Computed values

Q: What does r2SCAN+rVV10 give for non-crystalline BCH (atomic ratio B:C:H = 8:86:6, 3.199 g/cm3) (remark: a learned potential made the glass; the glass is under strong stress)?
A: The harmonic lattice specific heat C_V at 100 K is 0.0508 J g⁻¹ K⁻¹, the harmonic lattice specific heat C_V at 150 K is 0.153 J g⁻¹ K⁻¹, the harmonic lattice specific heat C_V at 200 K is 0.298 J g⁻¹ K⁻¹, the harmonic lattice specific heat C_V at 250 K is 0.468 J g⁻¹ K⁻¹, the harmonic lattice specific heat C_V at 300 K is 0.645 J g⁻¹ K⁻¹ and the harmonic lattice specific heat C_V at 400 K is 0.974 J g⁻¹ K⁻¹.

Q: What does r2SCAN+rVV10 give for non-crystalline Se0.82In0.11Sn0.07 (remark: a learned potential made the glass)?
A: The harmonic lattice specific heat C_V at 100 K is 0.215 J g⁻¹ K⁻¹, the harmonic lattice specific heat C_V at 150 K is 0.250 J g⁻¹ K⁻¹, the harmonic lattice specific heat C_V at 200 K is 0.266 J g⁻¹ K⁻¹, the harmonic lattice specific heat C_V at 250 K is 0.274 J g⁻¹ K⁻¹, the harmonic lattice specific heat C_V at 300 K is 0.279 J g⁻¹ K⁻¹ and the harmonic lattice specific heat C_V at 400 K is 0.284 J g⁻¹ K⁻¹.

Q: What does r2SCAN give for a-Fe0.4Ni0.39Hf0.11B0.1 (remark: a learned potential made the glass)?
A: The harmonic lattice specific heat C_V at 100 K is 0.202 J g⁻¹ K⁻¹, the harmonic lattice specific heat C_V at 150 K is 0.269 J g⁻¹ K⁻¹, the harmonic lattice specific heat C_V at 200 K is 0.305 J g⁻¹ K⁻¹, the harmonic lattice specific heat C_V at 250 K is 0.327 J g⁻¹ K⁻¹, the harmonic lattice specific heat C_V at 300 K is 0.340 J g⁻¹ K⁻¹ and the harmonic lattice specific heat C_V at 400 K is 0.355 J g⁻¹ K⁻¹.

Q: What does r2SCAN+rVV10 give for non-crystalline BH (atomic ratio B:H = 59:41, 1.820 g/cm3) (remark: a learned potential made the glass; the glass is under strong stress)?
A: The harmonic lattice specific heat C_V at 500 K is 2.18 J g⁻¹ K⁻¹ and the harmonic lattice specific heat C_V at 600 K is 2.44 J g⁻¹ K⁻¹.

Task: estimate the r2SCAN+rVV10 result for non-crystalline Si0.54B0.36Zn0.1Ox (remark: a learned potential made the glass; the cells have voids).
Answer: harmonic lattice specific heat C_V at 100 K 0.283 J g⁻¹ K⁻¹, harmonic lattice specific heat C_V at 150 K 0.422 J g⁻¹ K⁻¹, harmonic lattice specific heat C_V at 200 K 0.542 J g⁻¹ K⁻¹, harmonic lattice specific heat C_V at 250 K 0.645 J g⁻¹ K⁻¹, harmonic lattice specific heat C_V at 300 K 0.734 J g⁻¹ K⁻¹ and harmonic lattice specific heat C_V at 400 K 0.874 J g⁻¹ K⁻¹

Task: estimate the r2SCAN result for a-Fe0.45B0.29W0.14Mn0.12 (remark: a learned potential made the glass).
Answer: harmonic lattice specific heat C_V at 500 K 0.380 J g⁻¹ K⁻¹ and harmonic lattice specific heat C_V at 600 K 0.388 J g⁻¹ K⁻¹

Q: What does r2SCAN+rVV10 give for non-crystalline Zn0.6Sn0.32Al0.08Ox (remark: a learned potential made the glass)?
A: The harmonic lattice specific heat C_V at 100 K is 0.200 J g⁻¹ K⁻¹, the harmonic lattice specific heat C_V at 150 K is 0.291 J g⁻¹ K⁻¹, the harmonic lattice specific heat C_V at 200 K is 0.360 J g⁻¹ K⁻¹, the harmonic lattice specific heat C_V at 250 K is 0.412 J g⁻¹ K⁻¹, the harmonic lattice specific heat C_V at 300 K is 0.450 J g⁻¹ K⁻¹ and the harmonic lattice specific heat C_V at 400 K is 0.497 J g⁻¹ K⁻¹.

Task: estimate the r2SCAN result for a-Fe0.64Ni0.18B0.1Ta0.08 (remark: a learned potential made the glass).
Answer: harmonic lattice specific heat C_V at 500 K 0.387 J g⁻¹ K⁻¹ and harmonic lattice specific heat C_V at 600 K 0.392 J g⁻¹ K⁻¹

Q: What does r2SCAN+rVV10 give for non-crystalline hafnium aluminum scandium oxynitride (Hf0.6Al0.25Sc0.15O0.72N0.72) (remark: a learned potential made the glass)?
A: The harmonic lattice specific heat C_V at 500 K is 0.377 J g⁻¹ K⁻¹ and the harmonic lattice specific heat C_V at 600 K is 0.391 J g⁻¹ K⁻¹.

Task: estimate the r2SCAN result for a-W0.64Nb0.36 (remark: a learned potential made the glass; some cells are partly ordered).
Answer: harmonic lattice specific heat C_V at 500 K 0.162 J g⁻¹ K⁻¹ and harmonic lattice specific heat C_V at 600 K 0.163 J g⁻¹ K⁻¹

Q: What does r2SCAN+rVV10 give for amorphous Si61B28Al11 oxide (remark: a learned potential made the glass; the cells have voids)?
A: The harmonic lattice specific heat C_V at 100 K is 0.280 J g⁻¹ K⁻¹, the harmonic lattice specific heat C_V at 150 K is 0.432 J g⁻¹ K⁻¹, the harmonic lattice specific heat C_V at 200 K is 0.563 J g⁻¹ K⁻¹, the harmonic lattice specific heat C_V at 250 K is 0.676 J g⁻¹ K⁻¹, the harmonic lattice specific heat C_V at 300 K is 0.772 J g⁻¹ K⁻¹ and the harmonic lattice specific heat C_V at 400 K is 0.922 J g⁻¹ K⁻¹.

Q: What does r2SCAN+rVV10 give for amorphous Hf62Si38 oxynitride with 27% N (remark: a learned potential made the glass)?
A: The harmonic lattice specific heat C_V at 100 K is 0.126 J g⁻¹ K⁻¹, the harmonic lattice specific heat C_V at 150 K is 0.190 J g⁻¹ K⁻¹, the harmonic lattice specific heat C_V at 200 K is 0.243 J g⁻¹ K⁻¹, the harmonic lattice specific heat C_V at 250 K is 0.285 J g⁻¹ K⁻¹, the harmonic lattice specific heat C_V at 300 K is 0.318 J g⁻¹ K⁻¹ and the harmonic lattice specific heat C_V at 400 K is 0.364 J g⁻¹ K⁻¹.